Calculated properties

crystal & system & functional & remark & result \\
\hline
amorphous SiO2 with 1.4 free OH per nm² & ligand transfer O* + WOF4 → O-WOF3* + F*, which hands F to a top Si atom (originally bonded to 4 O), 1.45 nm² cell & r2SCAN+rVV10 & not checked against measurements; a higher saddle may lie on the way; one patch of a glass that a learned potential made; the site is in a strained three-membered ring; the surface is metastable, as it has a lower form & forward activation barrier starting from the adsorbed reactant 0.89 eV; energy of the TS referenced to the separated reactants -0.22 eV; backward reaction barrier 1.89 eV; overall barrier (largest rise from any state to a later one) 0.89 eV \\
β-Si$_{3}$N$_{4}$(0001) (NH$_{2}$: 6.0/nm², NH: 6.0/nm²) & reaction N-H* + AlMeCl2 → N-AlCl2* + CH4 (first ligand exchange), 1.50 nm² supercell & HSE06-D3(BJ)//r2SCAN+rVV10 with a ωB97M-V cluster correction & r2SCAN+rVV10 missed its lab check on barriers & E(TS) − E(adsorbed reactants) 1.81 eV; E(TS) − E(separated reactants) -0.37 eV; activation barrier for the reverse reaction, starting from the adsorbed products 1.23 eV \\